First-principles data

| Compound | Space group | System | Theory | Remark | Result |
|---|---|---|---|---|---|
| Ga_i in amorphous LaAlO₃ | - | charge state q = +2, electron chemical potential at midgap, average over the cells' most stable sites | PBEsol on r²SCAN geometries | not checked against measurements; a learned potential made the glass; the glass settled further in some cells | E_sol (ref. bulk Ga) 0.88 eV; incorporation energy relative to an isolated Ga atom -2.19 eV |
| Co_i in amorphous WO₃ | - | EF halfway between the valence and conduction band edges | DD-PBE0 on r²SCAN geometries | not checked against measurements; a learned potential made the glass | minimum-energy charge state q 2 e |
| free-standing single-layer hexagonal BN | - | recoil ejection of B from the surface, cell 4.06 nm², 0 K, highest B in the slab (3 B-N bonds to the surface) recoiling with 21.0 eV at 25° from the outward normal, azimuth random and open, single trajectory | r²SCAN molecular dynamics | - | instantaneous Ek of B in the surface-normal direction at 3.34 fs 15.00 eV; instantaneous Ek of B in the surface-normal direction at 6.62 fs 10.50 eV; instantaneous Ek of B in the surface-normal direction at 10.61 fs 6.68 eV; instantaneous Ek of B in the surface-normal direction at 15.41 fs 4.89 eV; instantaneous Ek of B in the surface-normal direction at 20.91 fs 3.38 eV; instantaneous Ek of B in the surface-normal direction at 28.61 fs 1.96 eV |
| bilayer of α-In2Se3-type Ga2Te3 (fourfold side down) on α-In2Se3-type Ga2Te3 (fourfold side up) in AcBbA CbBaC stacking | - | stacking listed bottom to top, anions in uppercase | LDA | not checked against measurements; rough, as the gap is nearly or fully closed; a layer's own planes slip at some shifts, so it may keep its form only by symmetry | valence band edge Ev relative to the vacuum above the top surface -5.227 eV; CBM vs. vacuum (top surface) -5.261 eV |
| clean rutile TiO₂(110) slab | - | ordered monolayer of the carboxylic acid C8H8O2 (R-COOH → RCOO* + H*, R = benzyl, H* on a surface anion) | optB88-vdW on rev-vdW-DF2 geometries | not checked against measurements; sensitive to the slab's thickness; a small difference, which magnifies errors; at one density or more, not every molecule is bonded to the surface; at one density or more, protons moved, so the layer isn't quite the equation's product | grafting energy per additional molecule between grafting densities of 3.49 and 5.23 nm⁻² (negative = favourable) -0.9 eV |
| orthorhombic-phase (100) Hf₀.₅Zr₀.₅O₂ on top of a-SiO₂ | - | Hf atom (bonded to 2 F at 1.92 to 2.14 Å and 4 O at 1.95 to 2.25 Å; bonded to the added F; 0.9 Å into the orthorhombic Hf0.5Zr0.5O2 from the interface) at an O vacancy with added 2 F (charge 0; at the interface) in a stack | r²SCAN ΔSCF on HSE06 geometries | atoms' shifts narrowly missed their lab check; one small model of the interface; the alloy is an ordered stand-in; the frozen core made Hf's shifts 21% too large in test molecules | XPS binding-energy shift of Hf 4f from the same atom's defect-free value -0.05 eV |
| aqueous [Pt(C3H2O4)2]²⁻ | - | square planar, singlet, ligand bound by 4 carboxyl O; ligand, in any protonation state: malonate | ωB97M-V/SMD//B3LYP-D4 with no outer waters | - | Pt–O(carboxyl) Wiberg bond index 0.39 |
| diamond cubic Si | Fd3̄m, No. 227 | complex of a B substitutional and a Pt substitutional, net spin moment: 0 μB for charge +1, 1 μB for charge 0 | HISS | this method missed its lab check | trap level Et − Ev (0/1+) 0.36 eV; trap depth Ec − Et (0/1+) 1.06 eV |
| (110) face of zinc-blende ZnS covered with one H₂S per outermost zinc atom, with one in three molecules dissociated into SH and H | - | band of the antisymmetric deformation of CH3 bonded to Si (6 modes per cell) at the reacting site after the step S-H* + SiMe3(NMe2) → S-SiMe3* + HNMe2, supercell cross-section 1.2 nm² | rev-vdW-DF2 | the product may have lower forms | intensity-weighted centroid of the harmonic frequencies 1400 cm⁻¹ |
| interstitial hydrogen near the interface between amorphous ZrO₂ and the underlying amorphous Al₂O₃ | - | 4.2 Å from interface 2 in a-ZrO₂, bonded to 1 O for q = +1 and to 2 Zr for q = -2 | HSE06 | one site in one model; a metastable level; the H stays a proton, with its electrons on the stack's own atoms; this method missed its lab check | (0/-1) charge transition level above the VBM of amorphous ZrO₂ 2.55 eV; CTL (0/-1) depth below the a-ZrO₂ CBM 2.51 eV; (0/-1) charge transition level above the VBM of amorphous Al₂O₃ 2.17 eV; CTL (0/-1) depth below the a-Al₂O₃ CBM 3.27 eV |
| ZnO(0001) (wurtzite, hydroxylated, 5.6 bridging OH/nm²) | - | adsorbed product of the step O-H* + SnBr4 → O-SnBr3* + HBr, adsorbed at a surface density of 0.92 × 10¹⁴ per cm² | r²SCAN on r²SCAN+rVV10 geometries | the slab has an unscreened polarization field; the product may have lower forms | adsorption-induced vacuum level shift ΔE_vac (relative to the surface without adsorbate) 1.87 eV |
| bare monoclinic-phase ZrO₂ (1̄11) substrate | - | O atom (bonded to N, and to Zr of the surface) of intact adsorbed N2O, adsorbed at a surface density of 0.75 × 10¹⁴ per cm² | r²SCAN ΔSCF on r²SCAN+rVV10 geometries | not checked against measurements; less sure, as electrons probably drifted into a level that the hole pulls down | chemical shift ΔEb of the oxygen 1s binding energy relative to oxygen bonded to nitrogen in N₂O vapour -0.82 eV; final-state term of ΔBE(O 1s) vs. gas-phase N₂O (reference O bonded to N) -1.68 eV |